At the BEEF-vdW on rev-vdW-DF2 geometries level, an ordered monolayer of the phosphonic acid C18H39O3P (R-PO(OH)2 → RPO3* + H2, R = octadecyl) on adsorbate-free Co(0001) surface (grafting density 4.76 molecules/nm², 1 per simulation cell) (remark: not checked against measurements; uncertain by about 0.2 μB) shows a change in the ferromagnetic slab's spin magnetic moment on monolayer formation of 0.7 μB per molecule.
At the optB88-vdW on rev-vdW-DF2 geometries level, an ordered monolayer of the amine C12H27N (R-NH2 → RNH2*, R = dodecyl) on adsorbate-free Ni(111) surface (grafting density 3.85 molecules/nm², 1 per simulation cell) (remark: not checked against measurements; uncertain by about 0.2 μB) shows a change in the ferromagnetic slab's spin magnetic moment on monolayer formation of -0.2 μB per molecule.